Computed values

Compound & Case & Theory & Remark & ¹⁷O quadrupolar coupling constant C_Q [MHz] & Quadrupolar asymmetry parameter η_Q \\
\hline
low-density non-crystalline InGaZnO₄ (mass density 5.24 g/cm³) & O atom (bonded to 1 In, 1 Ga and 1 Zn; 2.83 Å from the defect) at interstitial H (charge -1; as a hydroxyl; nearest metals Zn at 2.6 Å, In at 2.7 Å, In at 2.7 Å, Ga at 3.0 Å and Ga at 3.3 Å) & r²SCAN & such values missed their lab check; a learned potential made the glass; metals trap two of the electrons, and in HSE06 such forms are almost never as stable as charge +1; includes a lasting rearrangement of the glass & 5.74 & 0.10 \\